Calculated properties

r²SCAN gives MgRhSi [P4/nmm] an unscreened Drude plasma energy of 4.90 eV, a smallest principal value of unscreened ħω_p of 4.75 eV, an energy of the lowest plasmon mode of 18.05 eV, a localised surface plasmon Q factor (−ε_1/ε_2) for 633 nm light of 0.11, a solar-weighted absorptance of an optically thick sample of 45 % and a T_vis of a 10 nm film of 32 %.
r²SCAN gives TiFe [Pm-3m] an unscreened Drude plasma energy of 3.72 eV, an energy of the lowest plasmon mode of 10.30 eV, a solar-weighted absorptance of an optically thick sample of 44 %, a T_vis of a 10 nm film of 10 % and an average interband ε₂ between 800 and 2500 nm of 18.
r²SCAN gives Sc6InSn [P4/mmm] an unscreened Drude plasma energy of 2.76 eV, a smallest principal value of unscreened ħω_p of 2.61 eV, an energy of the lowest plasmon mode of 13.60 eV, a localised surface plasmon Q factor (−ε_1/ε_2) for 633 nm light of 0.14, a solar-weighted absorptance of an optically thick sample of 47 % and a T_vis of a 10 nm film of 34 %.
r²SCAN gives hexagonal Laves phase HfFe2 an unscreened Drude plasma energy of 3.22 eV, a smallest principal value of unscreened ħω_p of 2.86 eV, an energy of the lowest plasmon mode of 9.51 eV, a solar-weighted absorptance of an optically thick sample of 41 %, a T_vis of a 10 nm film of 15 % and a hyperbolic spectral bandwidth Δ(ħω) of 0.00 eV.
r²SCAN predicts that Hf10Ga6C [P-31m] has an unscreened Drude plasma energy of 2.50 eV, a smallest principal value of unscreened ħω_p of 1.97 eV, an energy of the lowest plasmon mode of 16.49 eV, a solar-weighted absorptance of an optically thick sample of 48 %, a T_vis of a 10 nm film of 27 % and a hyperbolic spectral bandwidth Δ(ħω) of 0.00 eV.
r²SCAN gives HfZrIr4Zn2 [P4/mmm] an unscreened Drude plasma energy of 2.25 eV, an energy of the lowest plasmon mode of 15.01 eV, a localised surface plasmon Q factor (−ε_1/ε_2) for 633 nm light of 0.33, a solar-weighted absorptance of an optically thick sample of 43 %, a T_vis of a 10 nm film of 31 % and a hyperbolic spectral bandwidth Δ(ħω) of 0.00 eV.
r²SCAN gives La3CuAg2In3 [P-62m] an unscreened Drude plasma energy of 2.46 eV, a smallest principal value of unscreened ħω_p of 1.92 eV, an energy of the lowest plasmon mode of 11.48 eV, a localised surface plasmon Q factor (−ε_1/ε_2) for 633 nm light of 0.18, a solar-weighted absorptance of an optically thick sample of 42 % and a T_vis of a 10 nm film of 24 %.
r2SCAN+rVV10 predicts that AuSiTe [Pnma] has an unscreened Drude plasma energy of 3.74 eV, a smallest principal value of unscreened ħω_p of 1.35 eV, an energy of the lowest plasmon mode of 16.12 eV, a threshold photon energy ħω_ib for interband absorption of 0.54 eV, a solar-weighted absorptance of an optically thick sample of 52 % and a T_vis of a 10 nm film of 43 %.
r²SCAN predicts that PdGe2 [Fm-3m] has an unscreened Drude plasma energy of 6.83 eV, an energy of the lowest plasmon mode of 17.25 eV, a localised surface plasmon Q factor (−ε_1/ε_2) for 633 nm light of 0.11, a solar-weighted absorptance of an optically thick sample of 33 %, a T_vis of a 10 nm film of 17 % and an average interband ε₂ between 800 and 2500 nm of 29.
r²SCAN predicts that TiW [I4/mmm] has an unscreened Drude plasma energy of 4.98 eV, a smallest principal value of unscreened ħω_p of 3.89 eV, a localised surface plasmon Q factor (−ε_1/ε_2) for 633 nm light of 0.12, a solar-weighted absorptance of an optically thick sample of 37 %, a T_vis of a 10 nm film of 25 % and an average interband ε₂ between 800 and 2500 nm of 52.
r²SCAN gives CaY4Al5 [P4/mmm] an unscreened Drude plasma energy of 3.48 eV, a smallest principal value of unscreened ħω_p of 2.69 eV, an energy of the lowest plasmon mode of 13.39 eV, a localised surface plasmon Q factor (−ε_1/ε_2) for 633 nm light of 0.04, a solar-weighted absorptance of an optically thick sample of 42 % and a T_vis of a 10 nm film of 16 %.
r²SCAN predicts that MgZr2Pd2 [P4/mbm] has an unscreened Drude plasma energy of 3.24 eV, a smallest principal value of unscreened ħω_p of 2.81 eV, an energy of the lowest plasmon mode of 13.02 eV, a solar-weighted absorptance of an optically thick sample of 41 %, a T_vis of a 10 nm film of 22 % and a hyperbolic spectral bandwidth Δ(ħω) of 0.00 eV.
r²SCAN gives RuPd2Pt [P4mm] an unscreened Drude plasma energy of 5.92 eV, a smallest principal value of unscreened ħω_p of 5.05 eV, a localised surface plasmon Q factor (−ε_1/ε_2) for 633 nm light of 0.96, a solar-weighted absorptance of an optically thick sample of 21 %, a T_vis of a 10 nm film of 14 % and a hyperbolic spectral bandwidth Δ(ħω) of 0.00 eV.
r²SCAN predicts that Ni3Bi4 [C2/m] has an unscreened Drude plasma energy of 5.06 eV, a smallest principal value of unscreened ħω_p of 3.88 eV, an energy of the lowest plasmon mode of 16.04 eV, a localised surface plasmon Q factor (−ε_1/ε_2) for 633 nm light of 0.45, a solar-weighted absorptance of an optically thick sample of 32 % and a T_vis of a 10 nm film of 23 %.
r²SCAN gives Au3Ge [Pmm2] an unscreened Drude plasma energy of 6.81 eV, a smallest principal value of unscreened ħω_p of 6.56 eV, an energy of the lowest plasmon mode of 11.79 eV, a localised surface plasmon Q factor (−ε_1/ε_2) for 633 nm light of 0.78, a solar-weighted absorptance of an optically thick sample of 27 % and a T_vis of a 10 nm film of 24 %.
r2SCAN+rVV10 predicts that BaAg2SnAs [I4mm] has an unscreened Drude plasma energy of 4.00 eV, a smallest principal value of unscreened ħω_p of 3.48 eV, an energy of the lowest plasmon mode of 11.42 eV, a solar-weighted absorptance of an optically thick sample of 54 %, a T_vis of a 10 nm film of 36 % and a hyperbolic spectral bandwidth Δ(ħω) of 0.23 eV.
r²SCAN predicts that LaRh2B2C [I4/mmm] has an unscreened Drude plasma energy of 4.45 eV, a smallest principal value of unscreened ħω_p of 3.63 eV, an energy of the lowest plasmon mode of 12.24 eV, a solar-weighted absorptance of an optically thick sample of 47 %, a T_vis of a 10 nm film of 24 % and a hyperbolic spectral bandwidth Δ(ħω) of 0.00 eV.
r²SCAN predicts that BaCuGa [P213] has an unscreened Drude plasma energy of 1.72 eV, an energy of the lowest plasmon mode of 10.32 eV, a localised surface plasmon Q factor (−ε_1/ε_2) for 633 nm light of 0.16, a solar-weighted absorptance of an optically thick sample of 44 %, a T_vis of a 10 nm film of 25 % and an average interband ε₂ between 800 and 2500 nm of 32.
r²SCAN predicts that HfIn2 [Cmmm] has an unscreened Drude plasma energy of 3.93 eV, a smallest principal value of unscreened ħω_p of 3.20 eV, an energy of the lowest plasmon mode of 13.11 eV, a solar-weighted absorptance of an optically thick sample of 41 %, a T_vis of a 10 nm film of 16 % and a hyperbolic spectral bandwidth Δ(ħω) of 0.00 eV.
r²SCAN gives MgNiPdZn [I-4m2] an unscreened Drude plasma energy of 6.43 eV, a smallest principal value of unscreened ħω_p of 5.44 eV, an energy of the lowest plasmon mode of 11.25 eV, a localised surface plasmon Q factor (−ε_1/ε_2) for 633 nm light of 0.45, a solar-weighted absorptance of an optically thick sample of 33 % and a T_vis of a 10 nm film of 29 %.
r²SCAN gives Yb3Zn11 [Immm] an unscreened Drude plasma energy of 3.82 eV, a smallest principal value of unscreened ħω_p of 3.46 eV, an energy of the lowest plasmon mode of 12.72 eV, a localised surface plasmon Q factor (−ε_1/ε_2) for 633 nm light of 0.72, a solar-weighted absorptance of an optically thick sample of 31 % and a T_vis of a 10 nm film of 23 %.
r²SCAN predicts that Ba2Pt4AuIn3 [P-4m2] has an unscreened Drude plasma energy of 4.26 eV, a smallest principal value of unscreened ħω_p of 2.79 eV, an energy of the lowest plasmon mode of 10.42 eV, a localised surface plasmon Q factor (−ε_1/ε_2) for 633 nm light of 0.42, a solar-weighted absorptance of an optically thick sample of 39 % and a T_vis of a 10 nm film of 37 %.
r²SCAN predicts that HfZnGa [P-6m2] has an unscreened Drude plasma energy of 4.36 eV, a smallest principal value of unscreened ħω_p of 3.43 eV, an energy of the lowest plasmon mode of 16.38 eV, a solar-weighted absorptance of an optically thick sample of 48 %, a T_vis of a 10 nm film of 25 % and a hyperbolic spectral bandwidth Δ(ħω) of 0.00 eV.
r²SCAN gives Ti2Nb5Rh [Pbam] an unscreened Drude plasma energy of 5.06 eV, a smallest principal value of unscreened ħω_p of 3.68 eV, an energy of the lowest plasmon mode of 10.72 eV, a localised surface plasmon Q factor (−ε_1/ε_2) for 633 nm light of 0.37, a solar-weighted absorptance of an optically thick sample of 32 % and a T_vis of a 10 nm film of 20 %.